formula, symmetry, system, theory, remark, formation energy per atom [eV per atom]
Pb4 S2 Se3 Sn4 Te3, "P2/m, #10", -, vdW-DF3-opt1, -, -0.45
Mg1 O3 Zr1, "R-3, #148", -, r2SCAN+D3(BJ)-ATM, -, -3.40
Ag1 C1 N1 O1, "P2_1/m, #11", "ultrathin sheet, 1L nanosheet", r2SCAN+D4, doubtful: it includes the strain energy of another functional's geometry, -0.21
Ge1 Sn4 Te5, "I4, #79", -, HSE06, -, -0.22